Formula, Case, Method, Remark, Result
"bond-cleaving attack of water, assisted by F⁻, on the Si–N bond of the Si3N4 cluster model SiF3-NHSiH3 in the aqueous phase", "3 additional explicit water molecules, 1 M etchant, associative mechanism", ωB97M-V/SMD//B3LYP-D4, "this method missed its lab check; another path, with a much lower barrier, may be taken instead; ωB97M-V's Si-N barriers are far below those from measured etch rates", "overall free-energy barrier ΔG‡ (25 °C, largest climb from the reactants or any earlier minimum) 72.6 kJ/mol; log₁₀(k_TST/s⁻¹) per bond (25 °C, [etchant] = 1 M) 0.1"
the aqueous cleavage of the Ge-Ge bond of GeH2(GeH3)-GeH3 (a cluster model of germanium) by water (helped by NH3), "3 further explicit waters, etchant at 1 mol/L, direct path with no adduct", LC-ωPBE-D3(BJ)/SMD//B3LYP-D4, this method missed its lab check; ωB97M-V's barriers for Ge and SiGe are far above those from measured etch rates, "overall free-energy barrier ΔG‡ (25 °C, largest climb from the reactants or any earlier minimum) 145.5 kJ/mol; log₁₀(k_TST/s⁻¹) per bond (25 °C, [etchant] = 1 M) -12.7"
"aqueous cleavage of the Al-O bond of [C2H8AlO8]⁺ (SMILES O=C1[O][Al+:1](<-[OH2])(<-[OH2])(<-[OH2])(<-[OH2:2])[O]C1=O, between its mapped atoms) by water", "extra explicit H2O: 3, medium: pure water, reaction: water exchange", ωB97M-V/SMD//B3LYP-D4, this method missed its lab check; ωB97M-V's barriers on metals are below measured ones, "overall free-energy barrier ΔG‡ (25 °C, largest climb from the reactants or any earlier minimum) 37.8 kJ/mol; log10 of the pseudo-first-order Eyring rate constant per bond in s⁻¹ at 25 °C in pure water 6.2"
"aqueous cleavage of the Sn-O bond of Sn(OH)3-OIn(OH)2(H2O) (a cluster model of an oxide of In, Ga, Zn or Sn, such as IGZO or ITO) by H3PO4", "extra explicit waters: 3, etchant: 1 M, path: new group binds to the metal first", LC-ωPBE-D3(BJ)/SMD//B3LYP-D4, "this method missed its lab check; the metal has fewer neighbors than in many solids, so may react far more easily than its film; the metal may hold too few waters; ωB97M-V's barriers on metals are below measured ones; forms with a further bridge, which can be much lower, were left out", "overall free-energy barrier ΔG‡ (25 °C, largest climb from the reactants or any earlier minimum) 71.2 kJ/mol; log₁₀(k_TST/s⁻¹) per bond (25 °C, [etchant] = 1 M) 0.3"
"the aqueous cleavage of the Si-C bond of Si(OH)3-C≡CH (a cluster model of a low-k film, as made or after a plasma) by acid hydrolysis with H3O⁺", "3 further explicit waters, etchant at 1 mol/L, associative path", r2SCAN-D4/SMD//B3LYP-D4, "this method missed its lab check; probably too high, as the hydronium must stay beside the bond", "overall free-energy barrier ΔG‡ (25 °C, largest climb from the reactants or any earlier minimum) 127.8 kJ/mol; log₁₀(k_TST/s⁻¹) per bond (25 °C, [etchant] = 1 M) -9.6"
breaking of the Si-N bond by HF2⁻(aq) in SiN_x modeled as the cluster Si(NH2)3-N(SiH3)2, "3 additional explicit water molecules, 1 M etchant, associative mechanism", DLPNO-CCSD(T)/CBS//B3LYP-D4 plus ωB97M-V/SMD solvation, "this method missed its lab check; probably overstates the barrier, as another protonated group would leave first; ωB97M-V's Si-N barriers are far below those from measured etch rates", "overall free-energy barrier ΔG‡ (25 °C, largest climb from the reactants or any earlier minimum) 87.7 kJ/mol; log₁₀(k_TST/s⁻¹) per bond (25 °C, [etchant] = 1 M) -2.6"
splitting of Ge(OH)3-OSiH3 (model cluster for the oxide of SiGe) at its Ge–O bond by HF together with H3O⁺ in aqueous medium, "associative reaction path, 1 M etchant as a preformed complex, 3 added explicit waters", PBE0-D3(BJ)/SMD//B3LYP-D4, this method missed its lab check, "overall free-energy barrier ΔG‡ (25 °C, largest climb from the reactants or any earlier minimum) 40.8 kJ/mol; base-10 logarithm of the per-bond Eyring rate in s⁻¹ at 25 °C and a pre-associated etchant concentration of 1 mol L⁻¹ 5.6"
the aqueous cleavage of the Si-Ge bond of SiF3-GeH3 (a cluster model of SiGe) by OH⁻, "3 further explicit waters, etchant at 1 mol/L, associative path", PBE0-D3(BJ)/SMD//B3LYP-D4, this method missed its lab check; ωB97M-V's barriers for Ge and SiGe are far above those from measured etch rates, "overall free-energy barrier ΔG‡ (25 °C, largest climb from the reactants or any earlier minimum) 50.6 kJ/mol; log₁₀(k_TST/s⁻¹) per bond (25 °C, [etchant] = 1 M) 3.9"
the aqueous cleavage of the Si-N bond of Si(NH2)(OH)2-NH2 (a cluster model of silicon nitride) by water (helped by H3PO4), "3 further explicit waters, etchant at 1 mol/L, associative path", r2SCAN-D4/SMD//B3LYP-D4, this method missed its lab check; ωB97M-V's Si-N barriers are far below those from measured etch rates, "overall free-energy barrier ΔG‡ (25 °C, largest climb from the reactants or any earlier minimum) 30.1 kJ/mol; log₁₀(k_TST/s⁻¹) per bond (25 °C, [etchant] = 1 M) 7.5"
the aqueous oxidation of the Si-H bond of Si(OSiH3)3-H (a cluster model of silicon's native oxide) by H2O2 with HCl, "3 further explicit waters, etchant at 1 mol/L, its parts already together, an alternative to the lowest path found, one-step oxidation", ωB97M-V/C-PCM//B3LYP-D4, "this method missed its lab check; probably too high, as this functional overestimates saddles with a long O-O bond", "overall free-energy barrier ΔG‡ (25 °C, largest climb from the reactants or any earlier minimum) 146.2 kJ/mol"
"Ge-H scission by HF2⁻ (aq., Ge(SiH3)2F-H cluster for SiGe)", "3 added explicit waters, c(etchant) = 1 mol/L, associative path instead of the lowest path located", ωB97M-V/C-PCM//B3LYP-D4, "this method missed its lab check; rough, as a constrained structure stands in for a saddle; ωB97M-V's barriers for Ge and SiGe are far above those from measured etch rates", "overall free-energy barrier ΔG‡ (25 °C, largest climb from the reactants or any earlier minimum) 120.3 kJ/mol"
reaction of the GaN model cluster Ga(OH)2(H2O)-NHGa(OH)2(H2O) with two molecules of HF in water that breaks the Ga–N bond, "1 M pre-complexed etchant, +3 explicit H2O, new metal-ligand bond forms first", r2SCAN-D4/SMD//B3LYP-D4, "this method missed its lab check; rough, as its top isn't a saddle; the metal has fewer neighbors than in many solids, so may react far more easily than its film; the metal may hold too few waters; ωB97M-V's barriers on metals are below measured ones; forms with a further bridge, which can be much lower, were left out", "overall free-energy barrier ΔG‡ (25 °C, largest climb from the reactants or any earlier minimum) 68.3 kJ/mol; base-10 logarithm of the per-bond Eyring rate in s⁻¹ at 25 °C and a pre-associated etchant concentration of 1 mol L⁻¹ 0.8"